{"formula": "Li3Zr4O2", "sg": "P-3m1", "xc": "DFT-r2SCAN", "magnetic moment per atom [μ_B/atom]": 0.00}
{"formula": "Na4Sn3GeP4", "sg": "P3m1", "xc": "r²SCAN+rVV10", "magnetic moment per atom [μ_B/atom]": 0.00}